gaseous PH, name: phosphorus monohydride / binary-encounter-Bethe (BEB) theory on G0W0 levels//ωB97X-D3(BJ) (remark: this method missed its lab check) / peak total electron-impact ionisation cross-section: 4.40 Å²
the reaction Ru(CO)4* → Ru(CO)3* + CO* on Al-terminated RuAl(100) precovered with 1.9 CH3CH(CH2)CH3 per nm², 1.07 nm² cell / optB88-vdW//rev-vdW-DF2 (remark: the same calculation in rev-vdW-DF2 missed its lab check on clean surfaces' barriers; an adsorbed state may be short-lived; it may split as it lands; the top lies below the separated reactants or products) / ETS − EIS, with the adsorbed reactant as initial state: -0.01 eV
isolated Sb adatom on Al(111) / RPBE (remark: not checked against measurements) / energy of adsorption from the free atom (negative for stable adsorption): -2.844 eV
Pt_2 on H-terminated Si(100)-(2×1), one H per dimer atom, minimum-energy geometry found, adsorbate–surface reaction allowed / rev-vdW-DF2 (remark: the same calculation in r2SCAN+rVV10 missed its lab check; an atom lies within the surface; the lowest form lies wholly beneath the top layer; another search's cluster is lower in this method; it reacts with the surface, and a lower structure may well be missing) / average adatom–adatom binding energy per atom of the cluster, isolated-adatom reference (positive = attractive): 0.12 eV
cubic ZnS (F-43m) containing 8.0×10²⁰ cm⁻³ substitutional I on S sites (3.12% site fraction), periodic dopants in charge state q = 0, undoped lattice parameters from r2SCAN, w/o SOC / HSE06 on r2SCAN geometries (remark: this method missed its lab check; the sampled k-points may miss some valleys) / Fermi level relative to the valence band maximum: 4.296 eV / upward shift of the absorption onset energy: 1.040 eV / m*_opt (electrons): 0.417 mₑ / ωp (unscreened): 1.62 eV
vanadium at the Σ19 (116)[1-10] symmetric tilt boundary of body-centered cubic Mo, solute concentration at the boundary of 1 atom/0.61 nm² / DFT (r2SCAN) (remark: not checked against measurements) / E_seg^FS (substitutional site in bulk Mo → as-cleaved surface site, negative = bound): 0.11 eV
amorphous InGaZnO_x (In/Ga/Zn molar ratio 2/1/2), Zn atom (neighbours O at 1.91, 1.97, 2.00 and 2.07 Å; nearest metal Zn at 2.92 Å; 2.37 Å from the defect) at interstitial H (charge +1; as a hydroxyl; nearest metals Zn at 2.4 Å, Zn at 2.4 Å, In at 2.5 Å, In at 2.6 Å and Ga at 2.7 Å) / DFT (r2SCAN) (remark: not checked against measurements; a learned potential made the glass; without the cell's charged background, about 0.2 eV higher per unit of positive charge; with the core hole its sign may differ) / Zn 1s BE shift (initial state only) vs. mean Zn BE of the defect-free film: 0.36 eV / defect-induced initial-state shift in the Zn 1s binding energy of the same atom: 0.53 eV
zinc-blende InP (space group F-43m), interstitial C, neutral, 2 unpaired electrons / hybrid DFT (HSE06) / shortest C–P interatomic distance: 1.69 Å / shortest C–In interatomic distance: 2.18 Å / interatomic distance r_C–In (2nd nearest In): 2.21 Å
elementary step RhH(CO)4* → RhH(CO)3* + CO* on Rh(111) at an O precoverage of 7.9 nm⁻², in-plane cell area 1.01 nm² / harmonic transition-state theory on r2SCAN+rVV10//rev-vdW-DF2 (remark: the same calculation in rev-vdW-DF2 missed its lab check on clean surfaces' barriers; a ligand is bound by another atom than usual; the layer rearranges into a higher form than its reference, and a lower one may exist; an adsorbed state may be short-lived; it may split as it lands; the search may have missed a lower arrangement of the layer; no saddle, and the path may rise further; the slab's lower magnetic state isn't used; may be too fast, as any rise to the separated fragments isn't counted) / log10(kf/s⁻¹) at 200 °C: 9.4 / log10(kf/s⁻¹) at 300 °C: 10.1 / log10(kf/s⁻¹) at 400 °C: 10.6
beta-Si3N4 (space group P6_3/m), C-vacancy pair (C_Si–V_N), on N bonded to 3 Si at 1.74 Å on average, magnetization 0 μB per cell at charge -1 and 1 μB per cell at charge -2, not the lowest-energy form at charge -1 / DD-r2SCAN (remark: such values missed their lab check) / FWHM at 0 K of the luminescence from electron capture by a centre of charge -1: 0.67 eV / FWHM at 0 K of the luminescence from hole capture by a centre of charge -2: 0.66 eV
fluorite ceric oxide, Au incorporated on the Ce sublattice / G₀W₀@r2SCAN + r2SCAN relaxation energies (remark: spin-orbit coupling matters here, and is left out; less sure for a partly filled d or f shell; r2SCAN misplaces the host's 4f levels; a lower state may be missing; the host's gap may be too narrow; not converged with the cell's size; not checked against measurements) / (2−/3−) CTL above the VBM: 3.08 eV
α-Al2O3 (space group R-3c), Be on Al's site, charge +1, spin 1, about C1 symmetry / PBEsol on HSE06 geometries / net spin magnetization summed over all Al sites: -0.02 electrons / net spin magnetization summed over all Be sites: 0.00 electrons / net spin magnetization summed over all O sites: 2.02 electrons
β-Ga2O3 (space group C2/m), In on Ga's site next to Mg on Ga's site, charge 0, spin 1/2, on the Ga site with 6 O at a mean 2.00 Å and the Ga site with 6 O at a mean 2.00 Å, about C1 symmetry, nucleus: O with 3 Ga at 1.84 to 1.96 Å, 3.05 Å from the atom with the most spin / PBEsol on HSE06 geometries / isotropic hyperfine parameter a for ¹⁷O: -3.88 MHz / axial component of the ¹⁷O hyperfine tensor, (A∥ − A_iso)/2: -7.12 MHz / ¹⁷O quadrupole coupling constant: 4.26 MHz / atomic spin population (Voronoi partitioning): 0.045 electrons
aminated m-HfO2(001) surface with bridging NH2 and bridging OH coverages of 3.8 and 3.8 nm⁻², respectively, O atom (in CHO2; bonded to C, and to Hf of the surface) of reacted HCOOH (split into CHO2 (on Hf) and H (on N)), coverage 0.95 × 10¹⁴ cm⁻² / PBEsol ΔSCF on r2SCAN+rVV10 geometries (remark: its lab check passed, but had no case like this; the surface is metastable, as it has a lower form; other products may be lower) / O 1s binding energy (referenced to the vacuum level of the adsorbate-free surface, calibrated to one measured line): 537.08 eV / O 1s relative binding energy (substrate line set to zero): 2.26 eV
amorphous In-Ga oxide (In:Ga = 1:5), O atom (bonded to 3 Ga; 2.81 Å from the defect) at interstitial H (charge -1; as H on metal; nearest metals Ga at 1.5 Å, In at 2.3 Å, Ga at 2.3 Å, Ga at 3.5 Å and Ga at 3.5 Å) / HSE06 on r2SCAN geometries (remark: such values missed their lab check; a learned potential made the glass; usually not the lowest form at this charge; includes a lasting rearrangement of the glass) / C_Q(¹⁷O): 6.04 MHz
Si₂N dangling-bond center near the Si(001)–Si3N4 interface after F addition, distance from interface 2 into the amorphous Si3N4: 1.4 Å / hybrid DFT (HSE06) (remark: one site in one model) / M_tot (spin) for charge state 0: 0.00 Bohr magnetons / F–N bond length, the shortest bond of the F atom, in charge state 0: 1.419 Å / partial charge of the fluorine atom from intrinsic atomic orbitals, charge state 0: -0.21 e